Ta2C [R-3m], (11-20) surface, 7.7 Å film by DFT (PBEsol) → average nearest-neighbor distance ⟨dNN⟩ 2.099 angstrom, separation of the film's two opposite outermost atomic planes 6.089 angstrom, closest atom–atom distance 2.062 angstrom
bixbyite In2O3 [#206], Cd substitutional on In (site 2 of 2), site fraction 1/16 by DFT (PBE) → M_tot per cell 0.998 Bohr magnetons, largest on-site spin moment 0.091 Bohr magnetons
wurtzite BAs, Sn substitutional on As, -2% biaxial strain in the (0001) plane, 1/18 doping by mBJ → calculated widest DOS gap near the Fermi level EF 1.393 eV, calculated occupied-unoccupied gap 0.000 eV [measured: undoped BAs (F-43m): band gap 1.8 eV (approximate value)]
Ga5P2As2Sb [#44] by PET-MAD-S 1.6 (machine-learned potential) → volume per atom 23 Å^3/atom
IrCo2Ni, slab cut parallel to the (100) plane, t_film ≈ 10 Å, surface ∥ parent {100}_tet, Pt replacing the outermost Co by RPBE → electronic density of states near the Fermi level (within about 0.2 eV) 1.316 states/eV per atom, DOS spin polarization near EF -36.14 %, largest on-site spin moment 1.857 Bohr magnetons
Ti2AlC MAX phase [P63/mmc] by DFT-LDA → electronic density of states near the Fermi level (within about 0.4 eV) 0.414 states/eV per atom
Sc4S3Se3, 2D form by DFT (PBE) → E_vac − E_VBM 6.5 eV
beta-Ga2O3(100) slab, t_film = 12.1 Å by DFT (PBE) → surface energy 0.5 J m⁻²
MnP-type PdSi [Pnma] by r2SCAN+rVV10 → electronic density of states near the Fermi level (within about 0.4 eV) 0.270 states/eV per atom
SnSi2Ge3(11-20) slab [#156], 6.1-Å-thick slab passivated with hydrogen by DFT (PBEsol) → calculated bandgap 1.4 eV
WMo2S6 [#8], neutral Mo vacancy (site 2 of 2), 27-atom host supercell by PBE+D3(BJ) → mean radial displacement of the defect's first coordination shell (positive outward) -0.008 angstrom, displacement d_max of the most displaced host atom 0.080 angstrom
TaAsP(100) slab [#12], t_film = 12.0 Å by DFT (r2SCAN) → surface energy 1.7 J m⁻²